DFT results

1. Bi<sub>3</sub>GePt<sub>2</sub> (space group Pm, #6): r2SCAN+rVV10 states at Fermi level with spin-orbit coupling 0.28 per eV per atom
2. Y6SbAs3P2 (space group C2/m): r²SCAN states at Fermi level with spin-orbit coupling 0.09 per eV per atom
3. F<sub>6</sub>Hg<sub>3</sub>U (space group P-31m, #162): r2SCAN+rVV10 states at Fermi level with spin-orbit coupling 0.09 per eV per atom
4. Pt<sub>5</sub>Si<sub>2</sub>Sr (space group Immm, #71): r²SCAN states at Fermi level with spin-orbit coupling 0.31 per eV per atom